Computed values

| crystal | space group | theory | shear modulus [GPa] | Young's modulus [GPa] | Poisson ratio | density [g/cm³] | hydrostatic bulk modulus [GPa] | universal anisotropy index | observed |
|---|---|---|---|---|---|---|---|---|---|
| strontium calcium germanide Sr<sub>3</sub>CaGe<sub>2</sub> | Ibam | DFT (r2SCAN) | 14.9 | 37.3 | 0.25 | 3.63 | 22.8 | 1.4 | - |
| C<sub>18</sub>H<sub>12</sub>F<sub>4</sub>MnN<sub>2</sub>O<sub>6</sub> | P-1 | r²SCAN+rVV10 | 9.9 | 26.3 | 0.33 | 1.93 | 18.5 | 9.1 | - |
| sternbergite (Fe<sub>2</sub>AgS<sub>3</sub>) | - | DFT (r2SCAN) | 13.0 | 35.2 | 0.35 | 4.24 | 35.4 | 1.6 | density 4.303 g/cm³ (sternbergite, 298 K, X-ray cell volume) |
| intermetallic FeRh<sub>2</sub>Ir<sub>9</sub> | P4/mmm | DFT (r2SCAN) | 200 | 500 | 0.25 | 19.7 | 337 | 0.28 | - |